BEEF-vdW gives a Hf atom occupying a Zr lattice site in tetragonal ZrIr2In [P4/mmm] (substituted fraction x = 1/8) a density of states within about 0.4 eV of the Fermi level of 0.399 states/eV per atom.